Simulation summary

Within HSE06-D3(BJ)//r²SCAN+rVV10, the reaction SiCl4 → SiCl3* + Cl* (opening one of the surface's Si-Si bonds) on Cl-terminated Si(100)-(2×1), one Cl per surface dimer atom (slab cell with a surface area of 1.18 nm²) (remark: not checked against measurements) is found to have a ΔE_rxn (separated reactants → adsorbed products, surface annealed) of 1.70 eV.
the surface reaction Mo(NH3)(PF3)2(ads) → Mo(NH2)(PF3)2(ads) + H(ads) on the Mo/N-terminated (001) plane of β-Mo2N was studied in RPBE//rev-vdW-DF2 (remark: this method puts whole depositions too far uphill), where its ΔE_rxn (species adsorbed separately) equals -0.53 eV.
Within rev-vdW-DF2, the reaction SiH2F2* → SiHF2* + H* on Mo(111) (remark: not checked against measurements) is found to have a ΔE_rxn (species adsorbed separately) of -1.18 eV.
The reaction O-Hf(NEtMe)3* → O-HfH(NEtMe)2* + MeN=CHMe (β-hydride elimination; following O-H* + Hf(NEtMe)4 → O-Hf(NEtMe)3* + HNEtMe; the grafted Hf is bonded to one O and one OH of the surface) on α-cristobalite SiO2(101) with 4.9 single silanols per nm² (1.63 nm² cell) was studied in rev-vdW-DF2//r²SCAN+rVV10 (remark: not checked against measurements), where its reaction energy to the separated products equals 2.09 eV, its ΔE_rxn (separated products, best site found) equals 1.94 eV, its E_rxn, adsorbed final state, no desorption equals 1.15 eV and its energy needed to release the adsorbed product into the gas phase equals 0.94 eV.
The reaction CH3* + H* → CH4(g) (recombinative desorption) at an atom of a step's edge and the lower terrace's nearest (C-CH3 and Si-H) on bilayer-stepped 4H-SiC(0001), otherwise H-saturated (lateral cell area of 2.62 nm²) was studied in rev-vdW-DF2//r²SCAN+rVV10 (remark: not checked against measurements; a state with two lone dangling bonds may have a lower, spin-polarized form), where its reaction energy to the separated products equals 2.49 eV, its E_rxn, adsorbed final state, no desorption equals 2.34 eV and its energy needed to release the adsorbed product into the gas phase equals 0.15 eV.
the reaction Ta(CH3)2(NH3)Cl2* → Ta(CH3)2Cl2* + NH3* on N-terminated ε-TaN(10-11) was studied in optB88-vdW//rev-vdW-DF2 (remark: this method puts whole depositions too far uphill), where its ΔE_rxn (species adsorbed separately) equals -0.73 eV.
1,3-cyclohexadiene dissociation (C6H8* → cyclo-CCHCH2CH2CHCH* + H*) on Co(0001) (chd: 1,3-cyclohexadiene) was studied in RPBE//rev-vdW-DF2 (remark: not checked against measurements), where its ΔE_rxn (species adsorbed separately) equals 0.22 eV.
Within optB88-vdW//rev-vdW-DF2, the reaction CH3C* → CH2C* + H* on Al-terminated Al3Ta(110) (remark: not checked against measurements) is found to have a ΔE_rxn (species adsorbed separately) of 0.54 eV.